[r2SCAN meta-GGA] AlZr3N2 [P63/mmc], (10-12) surface: work function = 3.3 eV
[r2SCAN meta-GGA] ZrNi₄In(211) surface [F4̄3m, No. 216]: surface energy = 2.0 J/m²
[the study of a defect (r²SCAN, against HSE06's band edges)] Sn3GeO5 [P21], interstitial H: defect's formation energy in mid-gap, under the growth that favours it = 1.34 eV
[r²SCAN, against HSE06's band edges] ordered Sc₀.₂₅Al₀.₇₅N [Amm2, No. 38], Mg incorporated on the Sc sublattice (Mg_Sc): defect's donor level, below the conduction-band bottom = 4.01 eV, defect's acceptor level, above the valence-band top = 1.22 eV, defect's deepest level, from the nearer band edge = 1.22 eV